First-principles data

| formula | case | method | remark | result |
|---|---|---|---|---|
| amorphous indium gallium zinc oxide with an atomic ratio of In:Ga:Zn = 1:3:6 | O atom (neighbours Ga at 1.82 Å (which has 4 O), Ga at 1.84 Å (4 O), Zn at 2.12 Å (4 O); 2.24 Å from the defect) at an O vacancy (charge +2; the missing O was bonded to 1 Ga and 3 Zn; nearest metals Zn at 1.9 Å, Zn at 2.4 Å, Ga at 2.8 Å, Zn at 3.0 Å and Zn at 3.1 Å) | HSE06 on r2SCAN geometries | such values missed their lab check; a learned potential made the glass | ¹⁷O quadrupole coupling C_Q (eQV_zz/h) 5.63 MHz; quadrupolar asymmetry 0.20 |
| amorphous InGaZnO4 | O atom (bonded to 4 In; 3.51 Å from the defect) at interstitial H (charge -1; as a hydroxyl; nearest metals Ga at 2.2 Å, Zn at 2.4 Å, Ga at 2.4 Å, In at 2.9 Å and Ga at 3.0 Å) | LAK on r2SCAN geometries | such values missed their lab check; a learned potential made the glass; metals trap two of the electrons, and in HSE06 such forms are almost never as stable as charge +1; includes a lasting rearrangement of the glass | ¹⁷O quadrupole coupling C_Q (eQV_zz/h) -1.83 MHz |
| amorphous In2O3 | O atom (bonded to 4 In at 2.12 to 2.40 Å), defect-free, quenched sample 4 | HSE06 on r2SCAN geometries | such values missed their lab check; a learned potential made the glass | ¹⁷O quadrupole coupling C_Q (eQV_zz/h) 3.64 MHz |
| amorphous indium gallium zinc oxide with an atomic ratio of In:Ga:Zn = 2:1:2 | O atom (bonded to 1 In, 1 Ga and 1 Zn; 1.74 Å from the defect) at interstitial H (charge +1; as a hydroxyl; nearest metals Ga at 2.4 Å, In at 2.4 Å, In at 2.7 Å, Zn at 2.8 Å and Zn at 3.0 Å) | LAK on r2SCAN geometries | such values missed their lab check; a learned potential made the glass | ¹⁷O quadrupole coupling C_Q (eQV_zz/h) -4.07 MHz |
| amorphous indium gallium zinc oxide with an atomic ratio of In:Ga:Zn = 2:2:1 | O atom (bonded to 2 In and 1 Ga at 1.95 to 2.13 Å), sample 8, generated by quenching, no defect introduced | LAK on r2SCAN geometries | such values missed their lab check; a learned potential made the glass | ¹⁷O quadrupole coupling C_Q (eQV_zz/h) 2.88 MHz |
| amorphous indium gallium zinc oxide with an atomic ratio of In:Ga:Zn = 3:1:2 | O atom (bonded to 1 In, 1 Ga and 1 Zn at 1.80 to 2.12 Å), sample 7, generated by quenching, no defect introduced | HSE06 on r2SCAN geometries | such values missed their lab check; a learned potential made the glass | ¹⁷O quadrupole coupling C_Q (eQV_zz/h) 5.30 MHz |
| amorphous indium gallium zinc oxide with an atomic ratio of In:Ga:Zn = 4:2:3 | O atom (bonded to 2 In and 1 Zn; 3.06 Å from the defect) at an O vacancy holding two H (charge +2; as one H on metal and a hydroxyl; the missing O was bonded to 4 In; nearest metals In at 2.1 Å, In at 2.3 Å, In at 2.6 Å, In at 2.6 Å and In at 3.3 Å) | DFT (r2SCAN) | such values missed their lab check; a learned potential made the glass | ¹⁷O quadrupole coupling C_Q (eQV_zz/h) 4.00 MHz; quadrupolar asymmetry 0.50 |
| amorphous indium gallium zinc oxide with an atomic ratio of In:Ga:Zn = 1:1:2 | O atom (bonded to 1 In, 1 Ga and 1 Zn; 2.86 Å from the defect) at interstitial H (charge +1; as a hydroxyl; nearest metals Zn at 2.3 Å, Zn at 2.5 Å, Ga at 2.5 Å, In at 2.9 Å and Ga at 3.0 Å) | DFT (r2SCAN) | such values missed their lab check; a learned potential made the glass | ¹⁷O quadrupole coupling C_Q (eQV_zz/h) 5.64 MHz; quadrupolar asymmetry 0.35 |
| amorphous indium gallium zinc oxide with an atomic ratio of In:Ga:Zn = 5:1:3 | O atom (bonded to 2 In, 1 Ga and 1 Zn; 2.86 Å from the defect) (the lower in coupling of 2 such) at an O vacancy holding one H (charge +1; as H on metal; the missing O was bonded to 2 In and 1 Zn; nearest metals In at 2.1 Å, In at 2.1 Å, Zn at 2.2 Å, In at 3.2 Å and Zn at 3.2 Å) | LAK on r2SCAN geometries | such values missed their lab check; a learned potential made the glass | ¹⁷O quadrupole coupling C_Q (eQV_zz/h) -1.40 MHz |
| Ga-Zn-O in the amorphous phase (Ga:Zn at. ratio 1:5) | O atom (bonded to 4 Zn; 2.76 Å from the defect) at interstitial H (charge -1; as H on metal; nearest metals Zn at 1.6 Å, Zn at 1.7 Å, Zn at 2.2 Å, Zn at 2.8 Å and Zn at 3.2 Å) | LAK on r2SCAN geometries | such values missed their lab check; a learned potential made the glass; usually not the lowest form at this charge; includes a lasting rearrangement of the glass | ¹⁷O quadrupole coupling C_Q (eQV_zz/h) 2.86 MHz |
| In-Ga-O in the amorphous phase (In:Ga at. ratio 1:1) | O atom (bonded to 2 In and 1 Ga; 2.87 Å from the defect) at an O vacancy holding one H (charge +1; as H on metal; the missing O was bonded to 1 In and 2 Ga; nearest metals Ga at 1.7 Å, In at 2.2 Å, Ga at 2.8 Å, In at 3.4 Å and Ga at 3.6 Å) | DFT (r2SCAN) | such values missed their lab check; a learned potential made the glass; includes a lasting rearrangement of the glass | ¹⁷O quadrupole coupling C_Q (eQV_zz/h) 5.36 MHz; quadrupolar asymmetry 0.81 |
| In-Ga-O in the amorphous phase (In:Ga at. ratio 1:2) | O atom (bonded to 3 In and 1 Ga; 2.94 Å from the defect) at interstitial H (charge -1; as H on metal; nearest metals Ga at 1.5 Å, In at 3.0 Å, In at 3.0 Å, Ga at 3.1 Å and Ga at 3.2 Å) | HSE06 on r2SCAN geometries | such values missed their lab check; a learned potential made the glass; usually not the lowest form at this charge | ¹⁷O quadrupole coupling C_Q (eQV_zz/h) 3.62 MHz |
| amorphous In-Ga oxide (In:Ga = 1:5) | O atom (bonded to 3 Ga; 2.70 Å from the defect) at interstitial H (charge +1; as a hydroxyl; nearest metals Ga at 2.3 Å, Ga at 2.6 Å, Ga at 2.6 Å, Ga at 2.7 Å and Ga at 2.9 Å) | DFT (r2SCAN) | such values missed their lab check; a learned potential made the glass | ¹⁷O quadrupole coupling C_Q (eQV_zz/h) 5.20 MHz; quadrupolar asymmetry 0.42 |
| amorphous indium gallium zinc oxide with an atomic ratio of In:Ga:Zn = 2:1:1 | O atom (bonded to 3 In and 1 Zn; 2.81 Å from the defect) at an O vacancy holding two H (charge +2; as one H on metal and a hydroxyl; the missing O was bonded to 2 In and 2 Zn; nearest metals Zn at 1.9 Å, In at 2.2 Å, In at 2.2 Å, Zn at 2.6 Å and Zn at 3.5 Å) | LAK on r2SCAN geometries | such values missed their lab check; a learned potential made the glass | ¹⁷O quadrupole coupling C_Q (eQV_zz/h) -1.16 MHz |
| glassy Ga2O3 | O atom (bonded to 4 Ga; 3.65 Å from the defect) at an O vacancy (charge +2; the missing O was bonded to 3 Ga; nearest metals Ga at 2.1 Å, Ga at 2.4 Å, Ga at 3.0 Å, Ga at 3.2 Å and Ga at 3.5 Å) | LAK on r2SCAN geometries | such values missed their lab check; a learned potential made the glass; the structure isn't a minimum in HSE06; includes a lasting rearrangement of the glass | ¹⁷O quadrupole coupling C_Q (eQV_zz/h) 1.91 MHz |
| amorphous In-Ga-Zn oxide (In:Ga:Zn = 4:1:1) | O atom (bonded to 1 In, 1 Ga and 1 Zn; to 2 In, 1 Ga and 1 Zn without the defect; 3.11 Å from the defect) at an O vacancy holding one H (charge +1; as H on metal; the missing O was bonded to 2 In, 1 Ga and 1 Zn; nearest metals In at 2.1 Å, Ga at 2.1 Å, In at 2.2 Å, Zn at 2.4 Å and Zn at 3.4 Å) | HSE06 on r2SCAN geometries | such values missed their lab check; a learned potential made the glass | ¹⁷O quadrupole coupling C_Q (eQV_zz/h) 3.67 MHz |